Calculated properties

compound, case, functional, remark, result
"bare Mo(110) versus 4H-SiC(0001), with one H on each top Si atom", "initial uptake of MoO2Cl2 with no inhibitor, precursor at 10 Pa", transition-state theory on optB88-vdW//r²SCAN+rVV10 (no better than guessing on published processes), "r2SCAN+rVV10 missed its lab check on sticking probabilities; first steps on ideal surfaces, not a film's selectivity; the limits are for a further step that takes 1 s or no time; this approach missed its lab check on selectivity; uptake on Mo(110) may be too high", lower limit of log10 of the uptake rate on Mo(110) over that on H-terminated SiC (400 °C) 11.0; lower limit of log10 of the uptake rate on Mo(110) over that on H-terminated SiC (550 °C) 9.8; upper limit of log10 of the uptake rate on Mo(110) over that on H-terminated SiC (400 °C) 12.5; upper limit of log10 of the uptake rate on Mo(110) over that on H-terminated SiC (550 °C) 13.3
Nb-site Ir in amorphous NbN, avg. over sites, RPBE on r²SCAN geometries, not checked against measurements; a learned potential made the glass; some hops end in hardly any well; some hops don't start from their lowest state; sites were chosen for an easy hop of the host's atom, jump barrier into an adjacent niobium vacancy 1.15 eV
amorphous InZnO_x (In/Zn = 1/3), "Zn atom (bonded to 4 O; 2.64 Å from the defect) at an O vacancy (charge +2; the missing O was bonded to 2 In and 2 Zn; nearest metals Zn at 1.8 Å, Zn at 2.4 Å, In at 2.6 Å, Zn at 2.6 Å and In at 2.7 Å)", HSE06 on r²SCAN geometries, "such values missed their lab check; a learned potential made the glass; the sign means little, as η is near 1", C_Q (e²qQ/h) of ⁶⁷Zn -18.5 MHz
inward diffusion of H at the Si-terminated C54-TiSi2(111) surface, "axes a < b < c, the most weakly bound atom of an adsorbed layer of 10.3 H atoms/nm² (7 per cell), with the others left on the surface, from its most stable site up to 2.15 Å deep to that 2.15 to 4.3 Å deep", r²SCAN+rVV10 on rescaled rev-vdW-DF2 geometries, "not checked against measurements; the clean surface is partly reconstructed; the shallow and deep sites lie at nearly one depth; the layer reconstructs the surface, and other reconstructions may be lower", "effective barrier for the overall process, ZPE not included 0.06 eV"